{"compound": "MgScTiS4", "space_group": "Pm", "method": "DFT-r2SCAN", "remark": "the magnetic order is undecided", "net magnetic moment μ [Bohr magnetons per atom]": 0.1}
{"compound": "bismuth vanadate", "space_group": "Ama2", "method": "DFT-r2SCAN", "net magnetic moment μ [Bohr magnetons per atom]": 0.0}
{"compound": "TiGaN", "space_group": "P4/nmm", "method": "DFT-r2SCAN", "net magnetic moment μ [Bohr magnetons per atom]": 0.0}
{"compound": "SnCu₆Ni", "space_group": "Pmma", "method": "DFT-r2SCAN", "net magnetic moment μ [Bohr magnetons per atom]": 0.0}